First-principles data

We ran GGA-PBE on β-trigermanium tetranitride (P6₃/m, no. 176) (remark: doubtful) and found that its E_f is 0.01 eV per atom. When Ge3N4 (phase not stated) is measured, the formation enthalpy is -61.9 kJ/mol (298 K).
When Ga₄P₃As (Cm, no. 8) is calculated with GGA-PBEsol, the B_0 is 81 GPa.
We ran PET-OMAD-S (machine-learned potential) on Al₂AsP (P-4m2, no. 115) (uniaxially strained by -3% along [001]) and found that its volume per atom is 21.4 Å3/atom.
When yuanjiangite (AuSn) (-4.5% biaxial strain parallel to (11-20)) is calculated with PET-MAD-S 1.6 (machine-learned potential) (remark: without LO-TO splitting), the top zone-centre optical mode is 204 cm⁻¹.
When TiWVN₃ (Imm2, no. 44) is calculated with PET-OMat-S (machine-learned potential), the lowest optical phonon frequency at Γ (imaginary shown as negative) is -176.9 cm⁻¹.
When TiPS₃ (R-3, no. 148) is calculated with PBE+D3(BJ), the lattice parameter along the a axis is 5.862 angstrom, the unit cell dimension c is 18.24 angstrom, the D_calc is 3.212 g/cm3, the ⟨d_NN⟩ is 2.145 angstrom, the minimum first-shell distance around P is 2.059 angstrom and the longest P–neighbour distance in the first coordination sphere is 2.205 angstrom.
When ScCo₃B₂ (P6/mmm, no. 191) is calculated with revPBE, the calculated band-gap energy is 0.00 eV.
We ran GGA-PBEsol on Nb6WC2O5 (P3m1) and found that its near-Fermi-level density of states (DOS, window half-width ≈ 0.4 eV) is 0.342 states/eV per atom.
We ran r²SCAN on RuCoNi₂Al₅ (Pmm2, no. 25) and found that its net magnetization is 0.34 Bohr magnetons per atom.
When fluorite-type CoSi2 (Fm-3m) (-0.5% biaxial strain in the (111) plane) is calculated with SevenNet-l3i5 (machine-learned potential), the lowest optical phonon frequency at Γ (imaginary shown as negative) is 287.7 cm⁻¹.
We ran GGA-PBE on an isolated sheet of NbMoO₄ and found that its near-Fermi-level density of states (DOS, window half-width ≈ 0.2 eV) is 0.337 states/eV per atom.
When Ni3Si2 (P-6m2) is calculated with LAK, the volume per atom is 12.2 Å3/atom.